| Compound | Symmetry | System | Theory | ⁶⁹Ga nuclear quadrupole coupling eQV_zz/h [MHz] | Spin density integrated over the atom's Voronoi cell [electrons] |
|---|---|---|---|---|---|
| wurtzite GaN | P63mc | interstitial Ag, charge +2, spin 1/2, about Cs symmetry, nucleus: Ga with 4 N at 1.85 to 2.11 Å, 1 Ag at 2.35 Å and 3 Ga at 2.58 to 2.67 Å, part of the defect, 3.54 Å from the atom with the most spin | PBEsol on HSE06 geometries | -38.9 | 0.002 |